crystal  symmetry  system  functional  remark  result
coherent Si0.5Ge0.5/Si(001) heterostructure with Si0.5Ge0.5 strained to the substrate  -  Ge vacancy (charge 0; 7.8 Å into the Si0.5Ge0.5 from the interface; nearest its centre are Si at 2.0 Å, Si at 2.0 Å and Ge at 2.1 Å) in a stack  PBEsol on HSE06 geometries  atoms' shifts narrowly missed their lab check; one small model of the interface  mean initial-state Si 2p core-level shift (CLS) in binding energy due to the defect for 2 atoms at 2.0 Å from its centre 0.33 eV; mean initial-state Ge 2p core-level shift (CLS) in binding energy due to the defect for 2 atoms at 2.1 Å from its centre 0.04 eV; defect-induced Si 2p core-level binding-energy shift without final-state effects, for an individual atom 3.5 Å from the defect centre 0.27 eV; mean initial-state Si 2p core-level shift (CLS) in binding energy due to the defect for 2 atoms at 3.6 Å from its centre 0.26 eV; defect-induced Ge 2p core-level binding-energy shift without final-state effects, for an individual atom 3.6 Å from the defect centre 0.08 eV; mean initial-state Si 2p core-level shift (CLS) in binding energy due to the defect for 3 atoms at 3.8 Å from its centre -0.07 eV
amorphous indium gallium zinc oxide with an atomic ratio of In:Ga:Zn = 2:3:1  -  O atom (neighbours Ga at 1.81 Å (which has 4 O), In at 2.14 Å (5 O), In at 2.17 Å (4 O); 3.38 Å from the defect) at an O vacancy (charge 0; the missing O was bonded to 3 In; nearest metals In at 1.8 Å, In at 2.0 Å, In at 2.5 Å, Zn at 3.4 Å and Ga at 3.5 Å), 1 eV broadening applied, energy calibrant: measured ZnO peak  r2SCAN with half a core hole  such values missed their lab check; a learned potential made the glass  rising-edge energy at 0.25 Mb in the O K-edge absorption spectrum 531.22 eV; intensity-weighted mean energy of the O K-edge absorption (528–548 eV) 539.09 eV; energy position of peak 1 of 3 in the O K-edge X-ray absorption near-edge structure 537.5 eV; O K-edge photoabsorption peak location (no. 2 of 3) 542.9 eV; E_peak (O K-edge absorption, peak 3 of 3) 546.8 eV
bilayer of boron phosphide on WSSe (Se-W-S from the bottom) in AbA Ab stacking  -  registry given bottom first, anions in caps, strained to a shared lattice constant a  r2SCAN+rVV10  not checked against measurements  relative stacking energy (reference: AbA Bc) 45.56 meV per unit cell; vertical separation between the closest atomic planes of neighboring layers 3.711 Å; electrostatic potential difference (vacuum above minus vacuum below) -665.5 mV
silicon carbide  P6_3mc  interstitial Ni at the Si core of the vacancy-type Frank partial dislocation, 4H, 1/4[0001] Burgers vector, ⟨11-20⟩ line, (0001) fault, lowest core configuration found, one defect per 12.3 Å of dislocation line  dielectric-dependent r2SCAN hybrid on r2SCAN geometries  the same calculation in r2SCAN missed its lab check in Si; the clean core has a lower form, which was corrected for; the core shifts or is rebuilt, so it depends on the defects' spacing  binding energy to the dislocation (positive = attractive) for a mid-gap Fermi level, charge state +1 at the core and 0 in the bulk 2.41 eV
SiHCl3* → SiHCl2* + Cl* step on Ni-terminated δ-Ni2Si (100) (indexed with b < a < c) bearing a precoverage of 22.9 Ni per square nanometre  -  1.05 nm² of surface per periodic cell  harmonic transition-state theory on r2SCAN+rVV10//rev-vdW-DF2  the same calculation in rev-vdW-DF2 missed its lab check on clean surfaces' barriers; may include the slab's own magnetism; the saddle is mainly another motion than the bond's breaking  log10 of the reverse rate constant in s⁻¹ at 300 °C, per site at unit coverages -12.3; reactive sticking coefficient at 300 °C (log10) 0.0
a-Si4O5N2  -  reaction Si-N + H2 → Si-H + H-N of one molecule with one Si-N bond, single site selected for low ETS, d(Si–N) = 1.8 Å, attacked Si bonded to 3 N + 1 O, leaving N to 3 Si, ∠Si–N–Si = 88° and 129° from this bond  rev-vdW-DF2 on r2SCAN+rVV10 geometries  not checked against measurements; a learned potential made the glass  energy of the unreacted molecule adjacent to the bond vs. the isolated molecule and guest-free glass -0.13 eV
orthorhombic Hf0.5Zr0.5O2 thin film between (111)-oriented TiN electrodes, with 5.6 additional oxygen atoms per square nanometer  -  O atom (bonded to 2 Ti at 2.02 Å and 2 Zr at 2.08 to 2.80 Å; 2.3 Å from the defect's centre; 1.4 Å outside the electrode's outer plane that the polarization points away from) at interstitial F (2.1 Å into the orthorhombic Hf0.5Zr0.5O2 from the electrode's outer plane that the polarization points away from) in a stack  PBEsol ΔSCF on r2SCAN geometries  atoms' shifts narrowly missed their lab check; one small model of the interface; the oxide has a head-to-head domain wall; the oxide's binding energies are probably too high  O 1s core-electron binding energy (CEBE) from the Fermi level, with one-line calibration to experiment 530.53 eV
a Se vacancy near the interface of amorphous Al2O3 on monolayer WSe2  -  1.6 Å into the monolayer WSe2 from interface 1, at a site bonded to 3 W  r2SCAN+rVV10  one site in one model; one charge is only metastable; includes a wider rearrangement of the stack; the same calculation in HSE06 missed its lab check  energy separation from the monolayer WSe2 VBM up to the (-1/-2) transition level 1.67 eV
Ge dangling bond (O_3≡Ge•) near the nitrided GeO2/Ge(001) interface  -  5.1 Å into the amorphous GeO2 from interface 1, total charge 0, reaction: Ge• + HCl → Ge-Cl + H  r2SCAN+rVV10  one path at one site in one model; the released atom ends up bonded, not free; not checked against measurements  EIS relative to neutral DB + HCl(g) -0.07 eV; saddle-point energy relative to the neutral dangling bond and HCl at infinite separation 0.79 eV; energy of the reaction-path end point relative to the neutral dangling bond and HCl at infinite separation -0.29 eV
α-quartz SiO2(0001) with a silanol number of 9.7 OH/nm² (all geminal)  -  etch step (*O)SiF3 + SF4(g) → *OSF3 + SiF4(g) (SF4 breaking the last Si-O back bond; once the site has reacted with 1 HF), computational cell spanning 1.44 nm² in the surface plane  r2SCAN+rVV10  not checked against measurements  E_ads of the reactant (negative if bound) -0.36 eV; reaction energy from separated reactants to separated products 0.48 eV; reaction energy from separated reactants to separated products at the most favorable site found -0.13 eV; adsorbed product complex energy with respect to the isolated reactants 0.29 eV
a Ga vacancy near the interface of pseudomorphic Al0.5Ga0.5N on GaN(0001)  -  6.0 Å into the Al0.5Ga0.5N from interface 2, the N face, (000-1), of GaN against Al0.5Ga0.5N, at a site bonded to 4 N  DFT-HSE06  one site in one model; this method missed its lab check  isotropic HFCC (14N) of the atom with the largest spin population, charge state 0 10.4 MHz
C  Fd-3m  Ti on C's site, net spin 1 μB at charge +1 and 0 μB at charge 0  DFT-HSE06  such values missed their lab check  E_rel (q = +1, from the q = 0 geometry) 0.23 eV; HR factor, q = +1, starting at the q = 0 geometry 3.5; effective phonon energy ħΩ in charge state +1, along the +1/0 configuration coordinate 66 meV; E_rel (q = 0, from the q = +1 geometry) 0.27 eV; HR factor, q = 0, starting at the q = +1 geometry 3.7; effective phonon energy ħΩ in charge state 0, along the +1/0 configuration coordinate 72 meV
gallium nitride  -  germanium–calcium defect pair (Ge_{Ga}–Ca_{Ga}), charge +1, spin 1/2, about C1 symmetry, nucleus: Ca with 4 N at 2.19 to 2.27 Å, part of the defect, 2.25 Å from the atom with the most spin  DFT-HSE06  the isotropic part lacks core polarization  A_iso(⁴³Ca) -15.5 MHz; anisotropic ⁴³Ca hyperfine constant b (A∥ = a + 2b) -7.05 MHz
gaseous Te(OH)(OtBu)  -  name: (tert-butoxo)(hydroxo)tellurium  binary-encounter-Bethe (BEB) theory on Hartree-Fock orbitals with an ωB97M-V threshold  not checked against measurements  electron collisional ionisation rate coefficient in a Maxwellian plasma with kT_e = 2 eV 6.8e-16 m³/s; electron collisional ionisation rate coefficient in a Maxwellian plasma with kT_e = 3 eV 4.3e-15 m³/s; electron collisional ionisation rate coefficient in a Maxwellian plasma with kT_e = 5 eV 2.5e-14 m³/s; electron collisional ionisation rate coefficient in a Maxwellian plasma with kT_e = 10 eV 1.2e-13 m³/s
cubic yttrium oxide  Ia-3  nickel-for-yttrium substitution (Ni_{Y}), Y site with O coordination number 6 and average bond distance 2.28 Å, supercell moment 2 μB for charge -1, 1 μB for charge -2, metastable atomic arrangement for charge -1  HISS  -  configuration coordinate displacement ΔQ for the -1/-2 transition 5.96 amu^½ Å; max. atomic displacement, -1/-2 0.71 Å
the reaction AlH3(N(CH3)3)* → AlH2(N(CH3)3)* + H* on Al/Rh-terminated RhAl(110) precovered with 15.8 Rh per nm²  -  1.01 nm² cell  rev-vdW-DF2  this method missed its lab check on clean surfaces' barriers  saddle-point energy with respect to the gaseous reactant -3.69 eV
amorphous gallium zinc oxide with an atomic Ga:Zn ratio of 1:1  -  O atom (bonded to 3 Ga and 1 Zn at 1.89 to 2.15 Å), quenched structure 8, no defects  DFT-r2SCAN  such values missed their lab check; a learned potential made the glass  ¹⁷O quadrupole coupling constant (C_Q) -3.03 MHz; EFG tensor asymmetry 0.81
initially bare rutile TiO2(110), after replacing 1.7 O per nm² by S  -  reaction O(surface) + H2S(g) → S(surface) + H2O(g), 1.15 nm² cell  HSE06//r2SCAN+rVV10  not checked against measurements; sensitive to the slab's thickness  coverage-averaged reaction energy, 0 → this coverage 0.71 eV; average ΔE of reaction over the coverage range from 0.9 per nm² to the present coverage 0.72 eV
the first transition state in the aqueous cleavage of the Si-P bond of SiH2(OH)-PH2 (a cluster model of phosphorus-doped silicon) by water (helped by H3PO4)  -  3 further explicit waters, etchant at 1 mol/L, associative path; at this point: 2 H transfers  B3LYP-D4/C-PCM  -  d(Si–P) for the bond to the leaving group 2.293 Å; unsigned wavenumber of the imaginary mode 1025 1/cm
amorphous indium gallium oxide with an atomic In:Ga ratio of 1:2  -  O atom (bonded to 2 In and 1 Ga at 1.85 to 2.20 Å), quenched structure 7, no defects  HSE06 on r2SCAN geometries  such values missed their lab check; a learned potential made the glass  ¹⁷O quadrupole coupling constant (C_Q) 4.87 MHz
molybdenum-doped Zn2SnO4 (P4122) (Mo on 3.12% of Zn sites, 7.7 × 10²⁰ Mo atoms per cm³)  -  neutral impurity under periodic boundary conditions, site surrounded by 6 O, cell held at the undoped r2SCAN lattice, without spin-orbit coupling  DFT-r2SCAN  not checked against measurements  mean position of the minority-spin Mo d resonance in the conduction band with respect to the valence band top 4.65 eV; onset of the minority-spin Mo d-derived conduction-band states above the VBM 4.24 eV; upper edge of the minority-spin molybdenum d level in the conduction band above the valence-band maximum 5.01 eV; occupied fraction of the Mo d-derived minority-spin level inside the conduction band 0.0 %; Mo weight of the minority-spin Mo d level in the CB 56 %
shorted FeCAP made of (001)-oriented Pca21 Hf0.5Zr0.5O2 and (111)-oriented, titanium-terminated TiC electrodes  -  8 cation planes thick, ordered alloy, rock-salt TiC strained to fit the film, abrupt single-domain model, polarization counted from cubic fluorite, polarized from bottom to top, with one O moved from the film's outermost layer into the electrode at the bottom interface, one per 79 Å², neutral cell, planes counted from the interface that the polarization points away from  r2SCAN+rVV10  not checked against measurements; an electrode reconstructed; the defect may be spread over several sites; the film became distorted at an interface  N(EF) in cation plane 1 0.17 per eV per cation; N(EF) in cation plane 2 0.012 per eV per cation; N(EF) in cation plane 3 0.0014 per eV per cation; N(EF) in cation plane 4 0.00032 per eV per cation; N(EF) in cation plane 5 0.0013 per eV per cation; N(EF) in cation plane 6 0.017 per eV per cation
zinc telluride  -  vacancy–phosphorus defect pair (V_{Zn}–P_{Te}), lowest-energy configuration for each charge state  DFT-r2SCAN  the pair may not be bound; not checked against measurements  relaxation volume for q = -3, EF at the VBM -30.9 Å^3; relaxation volume of the defect with charge -3, electron chemical potential at the CBM -79.5 Å^3; slope of defect formation energy vs. (001) biaxial tensile strain, charge state -3, Fermi level at VBM 88 meV/%; strain derivative of the defect formation energy for uniaxial stress along [110] (tensile strain positive), charge state -3, EF at the VBM, minimum over defect orientations 40 meV/%; max. dE_f/dε over orientations (uniaxial stress ∥ [110], tensile ε > 0, q = -3, EF = E_VBM) 47 meV/%
ordered Hf0.5Zr0.5O2  Pc  silicon–silicon defect pair (Si_{Hf}–Si_{Hf}), polar orthorhombic phase, Hf and Zr in alternate (001) planes, charge -1, spin 1/2, about C1 symmetry, nucleus: Zr with 8 O at 2.15 to 2.62 Å, with the most spin  r2SCAN on HSE06 geometries  hardly checked against measurements for such a metal; this charge is never the stable one; the orbital term is left out, and may be large; the isotropic part lacks core polarization; in a test radical the isotropic part was over 25% off the all-electron value  ⁹¹Zr anisotropic hyperfine coupling constant b (A∥ = a + 2b) -17.3 MHz
SiO2 on (1-100)-oriented GaN  -  Si atom (bonded to 3 O at 1.57 to 1.85 Å and 1 N at 1.79 Å; 2.2 Å from the defect's centre; 0.7 Å into the amorphous SiO2 from the interface) at an O vacancy (charge +2; 1.4 Å into the amorphous SiO2 from the interface) in a stack  HSE06 ΔSCF  atoms' shifts narrowly missed their lab check; one small model of the interface; the frozen core made Si's shifts 12% too large in test molecules; not converged with the cell's size  ΔEB(Si 2p) referenced to the average line position inside the a-SiO2 layer without the defect 1.38 eV
amorphous gallium zinc oxide with an atomic Ga:Zn ratio of 5:1  -  Zn atom (bonded to 5 O at 1.91 to 2.23 Å), quenched structure 7, no defects  DFT-r2SCAN  such values missed their lab check; a learned potential made the glass  ⁶⁷Zn quadrupolar coupling constant C_Q 35.8 MHz; EFG tensor asymmetry 0.59
amorphous gallium zinc oxide with an atomic Ga:Zn ratio of 1:2  -  Zn atom (bonded to 4 O at 1.92 to 2.10 Å), quenched structure 7, no defects  HSE06 on r2SCAN geometries  such values missed their lab check; a learned potential made the glass; the sign means little, as η is near 1  ⁶⁷Zn quadrupolar coupling constant C_Q 19.0 MHz
the gas-phase dissociative ionization e⁻ + Co(CO)(NO)(NMe3) → Co(CO)(NMe3)⁺ + NO + 2 e⁻  -  -  ωB97M-V//ωB97X-D3(BJ)  not checked against measurements; the double hybrid and the other functionals disagree; spin-contaminated  thermochemical threshold Eth(0 K) 7.10 eV
the reaction Si3H8* → SiH3SiHSiH3* + H* on Si-terminated NbSi2(10-12) precovered with 6.5 Br per nm²  -  1.53 nm² cell  harmonic transition-state theory on optB88-vdW//rev-vdW-DF2  the same calculation in rev-vdW-DF2 missed its lab check on clean surfaces' barriers; the surface itself rearranges; the layer rearranges into a higher form than its reference, and a lower one may exist; the barrier may be far too high, as the top wasn't joined to the reactant; getting through the layer probably has a higher barrier; no saddle, as the path falls straight to the products  log10 of the reactive sticking coefficient at 300 °C, neglecting site blocking by the layer -11.9
monoclinic hafnium oxide  -  yttrium–lutetium defect pair (Y_{Hf}–Lu_{Hf}), -1 charge state, S = 1/2, symmetry close to C1  r2SCAN on HSE06 geometries  this charge is never the stable one  total spin population on the Hf atoms -0.03 electrons; total spin population on the Lu atoms 0.01 electrons; total spin population on the O atoms 1.02 electrons; total spin population on the Y atoms -0.01 electrons
MoC  P-6m2  Os migration by the vacancy mechanism, on Mo's site, paired with a vacancy of Mo  optB86b-vdW on r2SCAN geometries  not checked against measurements; activation energies built on it missed their lab check  migration energy along [001] 3.45 eV; upper-bound activation energy for migration in three dimensions 4.20 eV; highest saddle-point energy for solute jumps, relative to the most stable solute–vacancy pair 2.74 eV
F/Si(100)-(2×1) with F-Si-Si-F dimers  -  etch step F2(g) → F (on a further Si) + F (on the site's neighbour Ge and the site's own Si), with the surface's Ge-Si (the named bond) parted (the first reaction of F2 near the Si-Ge back bond of (*Ge)2(*GeF)SiF; Ge in place of three of the site's Si neighbours), computational cell spanning 1.18 nm² in the surface plane  r2SCAN+rVV10  -  outward dipole moment of the cell with the products adsorbed, relative to the unreacted surface -0.05 e Å